Calculations on cubic Mn₂FeGe [F4̄3m] with PET-OMat-S (machine-learned potential) yield an incompressibility of 213 GPa.

With mTASK, we obtain for ZnSnF6 [R-3] a computed E_g of 6.27 eV.

Calculations on rhombohedral Pb₄CdSTe₄ [R3m] with PET-OMAD-S (machine-learned potential) yield a volume of 30.4 A^3/atom.

Calculations on Sr2ZnAl [R3m] with GGA-PBEsol yield a volume of 34.4 A^3/atom.

With MACE-MPA-0 (machine-learned potential), we obtain for tetragonal Y₂RuZn [P4/mmm] a C44 of 37.67 GPa, a Poisson's ratio ν_H in the Hill approximation of 0.297, a polycrystalline longitudinal sound velocity of 4.200 km s⁻¹, a speed of sound (shear waves, polycrystal) of 2.255 km s⁻¹ and a θ_D from the mean sound velocity of 270.2 K.

With GGA-PBEsol, we obtain for rhombohedral Cs₃Au₃P₂ [R3̄m] an incompressibility of 22 GPa.

With GGA-PBEsol, we obtain for tetragonal TiTa₂Nb₃ [P4/mmm] a volume of 17.4 A^3/atom.

Calculations on cubic LiTaOsSi [F4̄3m] with MS0 yield a hole effective mass m_h* harmonically averaged over directions of 0.483 m₀.

Calculations on rhombohedral Sn₈Si₇C [R3m] with r²SCAN yield a volume of 25.8 A^3/atom.

Calculations on tetragonal LaPt₅Al₂ [I4/mmm] with LDA+U+SOC yield a near-Fermi-level density of states (DOS, window half-width ≈ 0.2 eV) of 0.292 states/eV per atom.

Calculations on triclinic CoSnCl₅F [P1] with HSEsol (remark: doubtful) yield a hole effective mass m_h* harmonically averaged over directions of 2.058 m₀.

Calculations on tetragonal CaIrCoSi₂ [I4̄m2] with vdW-DF2 yield a C33 of 170.6 GPa, a C44 of 67.35 GPa, a Poisson's ratio ν_H in the Hill approximation of 0.236, a polycrystalline longitudinal sound velocity of 5.434 km s⁻¹, a speed of sound (shear waves, polycrystal) of 3.194 km s⁻¹ and a θ_D from the mean sound velocity of 408.6 K.

Calculations on TaNbO2I6 [Cm] with r2SCAN+D3(BJ)-ATM (remark: doubtful) yield a hole effective mass m_h* harmonically averaged over directions of 0.851 m₀.

Calculations on monoclinic HfSnPtSe₆ [Cm] with DD-RSH-CAM yield a computed E_g of 1.32 eV.

Calculations on monoclinic SnPt₂S₂Se₄ [C2] with PET-OMat-S+D3(BJ) (machine-learned potential) (remark: doubtful: it relaxed to a cell whose proportions differ from the given one's by over 8%) yield an E_f of -0.41 eV per atom.

With HSE, we obtain for Li2TiCrS4 [P2/m] an E_f of -1.44 eV per atom.